DFT results

tetragonal LaIr2B2C (I4/mmm, No. 139) | DFT-r2SCAN | root-mean-square displacement of La along one axis at 298 K: 0.071 Å | root-mean-square displacement of Ir along one axis at 298 K: 0.057 Å | root-mean-square displacement of B along one axis at 298 K: 0.075 Å | root-mean-square displacement of C along one axis at 298 K: 0.074 Å
Cd2P3Cl (C2/c) | r2SCAN + SOC | relaxation-time-normalized electrical conductivity of the undoped crystal along its most conductive axis at 900 K: 0.00095 ×10¹⁸ per Ω m s | undoped electrical conductivity over relaxation time along the second principal axis at 900 K: 0.00078 ×10¹⁸ per Ω m s | smallest principal value of intrinsic σ/τ at 900 K: 0.00052 ×10¹⁸ per Ω m s
hexagonal FeCN2 (P63/mmc, No. 194) | r2SCAN+U and HSE06 | highest polar longitudinal optical phonon frequency: 2227 cm^-1
AlCl4 (C2/m) | r2SCAN+rVV10 | vibrational free energy F_vib at T = 50 K: 38 meV/atom | vibrational free energy F_vib at T = 100 K: 33 meV/atom | vibrational free energy F_vib at T = 200 K: 14 meV/atom | vibrational free energy F_vib at T = 298 K: -16 meV/atom | vibrational free energy F_vib at T = 600 K: -147 meV/atom | vibrational free energy F_vib at T = 1000 K: -380 meV/atom
orthorhombic Cd3ZnO4 (Pmn21, No. 31), hole-type charge carriers | HSE06 + SOC | thermoelectric power at 600 K and a carrier density of 1e+18 cm⁻³: 722 uV/K | thermoelectric power at 600 K and a carrier density of 1e+19 cm⁻³: 524 uV/K | thermoelectric power at 600 K and a carrier density of 1e+20 cm⁻³: 329 uV/K | thermoelectric power at 600 K and a carrier density of 1e+21 cm⁻³: 155 uV/K
trigonal LuCuS2 (P3m1, No. 156), hole-type charge carriers | r2SCAN + SOC | thermoelectric power at room temperature and a carrier density of 1e+18 cm⁻³: 520 uV/K | thermoelectric power at room temperature and a carrier density of 1e+19 cm⁻³: 324 uV/K | thermoelectric power at room temperature and a carrier density of 1e+20 cm⁻³: 153 uV/K | thermoelectric power at room temperature and a carrier density of 1e+21 cm⁻³: 67 uV/K
orthorhombic Pb3O4 (Pbam, No. 55), hole-type charge carriers | HSE06 + SOC | (PF/τ)_max (300 K): 3.0 ×10¹⁰ W/(m K² s) | (PF/τ)_max (600 K): 9.7 ×10¹⁰ W/(m K² s) | (PF/τ)_max (900 K): 19 ×10¹⁰ W/(m K² s)
triclinic BaMgZn2F8 (P-1, No. 2), hole-type charge carriers | HSE06 + SOC | thermoelectric power at 900 K and a carrier density of 1e+18 cm⁻³: 847 uV/K | thermoelectric power at 900 K and a carrier density of 1e+19 cm⁻³: 648 uV/K | thermoelectric power at 900 K and a carrier density of 1e+20 cm⁻³: 450 uV/K | thermoelectric power at 900 K and a carrier density of 1e+21 cm⁻³: 252 uV/K
β-MoTe2, T = 600 K | r2SCAN+rVV10 | heat-carrier mean free path (median): 28 nm | κ-weighted median phonon speed: 2.2 km s⁻¹ | median relaxation time of heat-carrying phonons: 11 ps
tetragonal BaSr2Fe2O6 (I4/mmm, No. 139) | r2SCAN+U | root-mean-square displacement of barium along the c axis at 298 K: 0.077 Å | root-mean-square displacement of barium perpendicular to the c axis at 298 K: 0.077 Å | root-mean-square displacement of strontium along the c axis at 298 K: 0.075 Å | root-mean-square displacement of strontium perpendicular to the c axis at 298 K: 0.086 Å | root-mean-square displacement of iron along the c axis at 298 K: 0.070 Å | root-mean-square displacement of iron perpendicular to the c axis at 298 K: 0.066 Å
monoclinic Ag2HgGeS4 (Pc, No. 7), n-type carriers | r2SCAN + SOC (remark: The undoped crystal's own electrons and holes change the coefficient by 10 μV/K or more up to 10¹⁸ per cm³ at 900 K, and the second set's often at heavier doping and lower temperature too. Those values hang on the gap, and on giving electrons and holes the same relaxation time. r2SCAN usually makes a gap too narrow. HSE06 gives these bands a gap of 1.54 eV) | thermoelectric power at 600 K and a carrier density of 1e+18 cm⁻³: -335 uV/K | thermoelectric power at 600 K and a carrier density of 1e+19 cm⁻³: -157 uV/K | thermoelectric power at 600 K and a carrier density of 1e+20 cm⁻³: -52 uV/K
monoclinic NiGa2Cl8 (C2/c, No. 15) | DFT-HSE06 | optical dielectric constant: 2.97 | n: 1.72 | optical birefringence: 0.108 | electronic zero-frequency reflectivity R(0): 0.070 | electronic polarisability: 25.5 Å³ per formula unit
HgGa4P4Se (R3m), at 600 K | DFT-r2SCAN | cubic anharmonicity of the forces at classical thermal amplitudes as a percentage of the harmonic term: 23 | percentage contribution of four-phonon processes to the scattering of heat-carrying phonons: 29 | off-diagonal contribution to lattice thermal conductivity in percent: 9
monoclinic Cu2ZnSnSe3S (Cm, No. 8), n-type carriers | HSE06 + SOC | thermoelectric power at room temperature and a carrier density of 1e+18 cm⁻³: -216 uV/K | thermoelectric power at room temperature and a carrier density of 1e+19 cm⁻³: -77 uV/K | thermoelectric power at room temperature and a carrier density of 1e+20 cm⁻³: -48 uV/K
tetragonal TlInTe2 (I4/mcm), at 300 K | r2SCAN+rVV10 | cubic anharmonicity of the forces at classical thermal amplitudes as a percentage of the harmonic term: 22 | percentage contribution of four-phonon processes to the scattering of heat-carrying phonons: 30 | off-diagonal contribution to lattice thermal conductivity in percent: 11
trigonal BaFeTeO6 (P312, No. 149) | r2SCAN+U (remark: Force constants that were fitted to randomly displaced supercells do give a clearly imaginary mode, which these waves may have missed) | average on-site force constant of Ba: 82 N/m | average on-site force constant of Fe: 366 N/m | average on-site force constant of Te: 675 N/m | average on-site force constant of O: 210 N/m
orthorhombic CsPbCl3 (Pnma, No. 62) | r2SCAN and r2SCAN+rVV10 | optical dielectric constant: 3.52 | ionic contribution to the dielectric constant: 12.0 | n: 1.88 | optical birefringence: 0.035 | electronic zero-frequency reflectivity R(0): 0.093 | electronic polarisability: 18.8 Å³ per formula unit
rhombohedral MgHgSeS (R3m, No. 160) | r2SCAN+rVV10 and r2SCAN (remark: signs depend on the cell's orientation) | piezoelectric constant e15: 0.10 C m⁻² | piezoelectric constant e22: 0.36 C m⁻² | piezoelectric constant e31: 0.23 C m⁻² | piezoelectric constant e33: -0.44 C m⁻²
monoclinic Sn4SeS3 (Pm, No. 6) | r2SCAN+rVV10 | average on-site force constant of Sn: 81 N/m | average on-site force constant of Se: 85 N/m | average on-site force constant of S: 84 N/m
monoclinic Sr3Al2P4 (C2/c, No. 15) | DFT-HSE06 | optical dielectric constant: 7.10 | n: 2.66 | optical birefringence: 0.114 | electronic zero-frequency reflectivity R(0): 0.206 | electronic polarisability: 35.9 Å³ per formula unit
Cu3PS4 (Pmn21), holes | HSE06 + SOC | thermoelectric power at 900 K and a carrier density of 1e+18 cm⁻³: 730 uV/K | thermoelectric power at 900 K and a carrier density of 1e+19 cm⁻³: 532 uV/K | thermoelectric power at 900 K and a carrier density of 1e+20 cm⁻³: 338 uV/K | thermoelectric power at 900 K and a carrier density of 1e+21 cm⁻³: 166 uV/K
cubic Ba2CuTaO6 (Fm-3m, No. 225), T = 600 K | DFT-r2SCAN | phonon frequency below which 50% of the heat is carried for a grain size of 100 nm: 83 cm^-1 | phonon frequency below which 90% of the heat is carried for a grain size of 100 nm: 346 cm^-1
La3Ga5ZrO14 (P321), at 600 K | DFT-r2SCAN | a-axis phonon thermal conductivity κph: 1.1 W m-1 K-1 | LTC along the b-axis: 1.1 W m-1 K-1 | lattice thermal conductivity κl in the c direction: 1.3 W m-1 K-1
tetragonal La2Rh2In (P4/mbm, No. 127) | DFT-r2SCAN | slope of ω(P) for the highest-energy phonon: 2.2 cm-1/GPa | −d ln ω_max/d ln V: 1.30 | γ_min for phonon modes with ω ≥ 50 cm-1: 1.0 | B: 85 GPa
hexagonal Li8SiO6 (P63cm, No. 185) | DFT-r2SCAN | distance to the convex hull: 0.0 meV/atom | atomisation energy per atom: 4.62 eV/atom | calculated density: 2.24 g/cm^3
CaGa2S4 (Fddd), at 600 K | DFT-r2SCAN | κL along a in a single 100 nm grain: 1.3 W m-1 K-1 | b-axis lattice thermal conductivity of a single 100 nm grain: 1.1 W m-1 K-1 | intragrain lattice thermal conductivity along c for a grain size of 100 nm: 0.69 W m-1 K-1
TiSiO4 (F-43m), electrons | HSE06 + SOC | thermoelectric power at 600 K and a carrier density of 1e+18 cm⁻³: -816 uV/K | thermoelectric power at 600 K and a carrier density of 1e+19 cm⁻³: -617 uV/K | thermoelectric power at 600 K and a carrier density of 1e+20 cm⁻³: -419 uV/K | thermoelectric power at 600 K and a carrier density of 1e+21 cm⁻³: -223 uV/K
tetragonal La2Zr2O5S2 (I4/mmm, No. 139) | DFT-r2SCAN | average on-site force constant of La: 164 N/m | average on-site force constant of Zr: 367 N/m | average on-site force constant of O: 175 N/m | average on-site force constant of S: 108 N/m
monoclinic Sr6Se5S (C2/m, No. 12) | r2SCAN+rVV10 | root-mean-square displacement of Sr along one axis at 298 K: 0.096 Å | root-mean-square displacement of Se along one axis at 298 K: 0.095 Å | root-mean-square displacement of S along one axis at 298 K: 0.098 Å
tetragonal Ca2MgBiN (P4/mmm, No. 123) | DFT-r2SCAN | arithmetic mean of the phonon frequencies: 209 cm^-1 | Debye characteristic temperature from the first moment of the phonon spectrum: 401 K | maximum phonon gap: 0 cm^-1 | zero-point vibrational energy: 38.9 meV/atom | cv at 298 K: 0.344 kJ/(kg K)
hexagonal Hg4OF6 (P63mc, No. 186) | DFT-r2SCAN | root-mean-square displacement of Hg along one axis at 0 K: 0.038 Å | root-mean-square displacement of O along one axis at 0 K: 0.055 Å | root-mean-square displacement of F along one axis at 0 K: 0.072 Å
rhombohedral CaNiPt3O8 (R-3m, No. 166), T = 600 K | r2SCAN+U | κL: 9.9 W m-1 K-1 | isotopically pure lattice thermal conductivity: 10 W m-1 K-1 | lattice thermal conductivity κL for 100 nm grains: 6.4 W m-1 K-1 | lattice thermal diffusivity: 3.6 mm²/s | volumetric heat capacity at constant volume: 2.77 MJ/(m³ K) | heat-capacity-weighted phonon–phonon linewidth in per cent of frequency: 2.3